DFT-PBE gives zirconium carbide (P6₃/mmc, No. 194) (starting prototype: NiAs) a density of states within about 0.2 eV of the Fermi level of 0.284 states/eV per atom, a mean Fermi velocity of 4.266 10⁵ m/s and an energy relative to the rocksalt structure of 551.3 meV/atom.

DFT-PBE predicts that mercury telluride (P6₃/mmc, No. 194) has a density of states within about 0.2 eV of the Fermi level of 0.443 states/eV per atom and a mean Fermi velocity of 7.063 10⁵ m/s.

r²SCAN+D3(BJ) predicts that copper(II) bromide (C2/m, No. 12) (under biaxial strain of -1.6% in the (001) plane) has a density of states within about 0.2 eV of the Fermi level of 0.678 states/eV per atom, a mean Fermi velocity of 3.433 10⁵ m/s, an energy relative to the unstrained cell of 2.788 meV/atom and a mean in-plane stress, positive in tension of -1.086 GPa.

DFT-PBEsol gives β-NiZn (Pm3̄m, No. 221) a density of states within about 0.2 eV of the Fermi level of 0.576 states/eV per atom, a mean Fermi velocity of 4.538 10⁵ m/s, an elastic constant C12 of 178.3 GPa and an elastic constant C44 of 124.1 GPa.

DFT (r2SCAN) gives Hf2P (P-62m) a density of states within about 0.2 eV of the Fermi level of 0.594 states/eV per atom.

DFT-PBE predicts that VTaO₄ (I4̄m2, No. 119) (under biaxial strain of -2% in the (110) plane) has a density of states within about 0.2 eV of the Fermi level of 0.433 states/eV per atom, a spin polarisation near the Fermi level of 90.79 % and a largest spin moment on one atom of 2.017 μB.

DFT-PBEsol gives RuRhNiAl₃ (P4mm, No. 99) a density of states within about 0.2 eV of the Fermi level of 0.283 states/eV per atom.

DFT-PBE predicts that Nb₂Co₃Ag (R3̄m, No. 166) (-1.5% uniaxial strain parallel to [11̄00]) has a density of states within about 0.2 eV of the Fermi level of 1.547 states/eV per atom, a spin polarisation near the Fermi level of -19.05 %, a largest spin moment on one atom of 1.363 μB, an energy relative to the unstrained cell of 2.071 meV/atom and a uniaxial stress, positive in tension of -3.053 GPa.

DFT-PBE gives IrPt₇ (Cmmm, No. 65) a density of states within about 0.2 eV of the Fermi level of 1.637 states/eV per atom.

DFT-PBEsol predicts that WNi (P4/mmm, No. 123) (under biaxial strain of -3.6% in the (001) plane) (remark: doubtful: the average over energy may be far from the value at the Fermi level itself, and can even change the other way) has a density of states within about 0.2 eV of the Fermi level of 1.024 states/eV per atom.

LDA (VWN) gives L12 Pt₃Sn (at 6 GPa) a density of states within about 0.2 eV of the Fermi level of 0.292 states/eV per atom and a mean Fermi velocity of 3.184 10⁵ m/s.

PW91 predicts that AlWMoNi (F4̄3m, No. 216) has a density of states within about 0.2 eV of the Fermi level of 0.849 states/eV per atom and a mean Fermi velocity of 3.041 10⁵ m/s.

DFT-PBEsol predicts that CeGa3B3 (R3m) has a density of states within about 0.2 eV of the Fermi level of 1.110 states/eV per atom, a spin polarisation near the Fermi level of 79.51 % and a largest spin moment on one atom of 1.016 μB.

DFT (r2SCAN) gives ScVH₂ (Pmmm, No. 47) a density of states within about 0.2 eV of the Fermi level of 0.474 states/eV per atom and a mean Fermi velocity of 2.866 10⁵ m/s.

revPBE gives Mg2CdPb (F-43m) (on the lattice of Li2CdPb) a density of states within about 0.2 eV of the Fermi level of 0.369 states/eV per atom.

optB86b-vdW gives ordered Ta₀.₂₅Nb₀.₇₅C (P6̄m2, No. 187) (under biaxial strain of +0.8% in the (0001) plane) (remark: doubtful) a density of states within about 0.2 eV of the Fermi level of 0.456 states/eV per atom.